Q: What does PET-OMat-S (machine-learned potential) give for rhombohedral Hf3ZrN4 (R-3m, no. 166)?
A: The K0 is 248 GPa.

Task: estimate the PBEsol result for a neutral zirconium-on-titanium antisite (site 1 of 2) in monoclinic ZrTi3Si8 (Cm, no. 8) (relative to the pure elements, supercell of 24 atoms).
Answer: E_form -0.02 eV

Task: estimate the r²SCAN result for a (100)-oriented surface of tetragonal KH2N (P42/ncm, no. 138) (9.9 Å thick film).
Answer: film thickness (nucleus to nucleus) 10.61 angstrom and shortest interatomic distance d_min 1.026 angstrom

Task: estimate the LDA result for a tin dopant on an antimony site (site 2 of 2) in a sheet of BiSb3O4Br4 (site fraction 1/6).
Answer: total spin moment ms of the cell 0.983 μB and highest spin magnetic moment among all atomic sites 0.244 μB

Q: What does PBE+SOC give for orthorhombic Nb2GeSe (Imm2, no. 44)?
A: The Fermi-surface average of vF is 2.775 10⁵ m/s.

Q: What does MACE-MPA-0 (machine-learned potential) give for the (100) surface of Na3BiO4 (I-42m) (13.1 Å film)?
A: The surface energy σ is 0.64 J/m^2.

Q: What does HSE06 give for a neutral tungsten-on-sulfur antisite (site 1 of 3) in trigonal W2S3Se (P3m1, no. 156) (cell size N_atoms = 24)?
A: The total spin moment ms of the cell is 2 μB and the highest spin magnetic moment among all atomic sites is 1.817 μB.

Q: What does PBE give for a sheet of ZrSnS2TeSe (remark: doubtful)?
A: The electron work function is 5.16 eV.

Task: estimate the rev-vdW-DF2 result for I substituting for S in MoTaS2Se2 (P-6m2) (1 in 8) (remark: doubtful: it includes the strain energy of another functional's geometry).
Answer: substitution energy E_sub 0.64 eV

Task: estimate the PBEsol result for a bismuth dopant on a tin site in rhombohedral SnSiGe2 (R3m, no. 160) (biaxial ε∥ = +3% in (0001) ({111} in cubic indices), 1/7 substitution).
Answer: density of states within about 0.4 eV of the Fermi energy 0.157 states/eV per atom

Q: What does PBEsol give for rhombohedral Sc2InGaO6 (R3, no. 146)?
A: The K0 is 185 GPa.

Task: estimate the PBEsol result for a (10-11)-oriented surface of hexagonal LaCu2 (P6/mmm, no. 191) (5.3 Å thick film).
Answer: nearest-neighbor distance averaged over all atoms 2.547 angstrom, film thickness (nucleus to nucleus) 3.119 angstrom and shortest interatomic distance d_min 2.445 angstrom

Task: estimate the LDA result for monoclinic BPS2O2 (C2, no. 5).
Answer: aggregate shear-wave velocity VS 4.226 km/s and ΘD (elastic) 570.3 K

Q: What does optB88-vdW give for a neutral phosphorus vacancy in rhombohedral gallium monophosphide (R-3m, no. 166) (+0.75% biaxial (0001) strain, 28-atom supercell, Ga-rich conditions) (remark: doubtful: it includes the strain energy of another functional's geometry)?
A: The E_form is 1.55 eV.

Task: estimate the PBE result for a neutral copper-on-tungsten antisite in tetragonal WMoCuAl5 (P4/mmm, no. 123) (cell size N_atoms = 32).
Answer: density of states within about 0.4 eV of the Fermi energy 0.225 states/eV per atom

Q: What does PBEsol give for simple cubic germanium?
A: The unit-cell edge length a is 2.668 angstrom, the calculated density is 6.350 g cm⁻³, the nearest-neighbor distance averaged over all atoms is 2.668 angstrom and the shortest interatomic distance d_min is 2.668 angstrom.
As measured, Ge (Fd-3m) has a density of 5.3 g/cm³ (grey-white form).